rock-salt NbC (+1.6% biaxial strain in the (001) plane, other dimensions held) was studied in PBE+SOC, where its density of states within about 0.2 eV of the Fermi energy equals 0.384 states/eV per atom and its average v$_{F}$ equals 7.740 10⁵ m/s.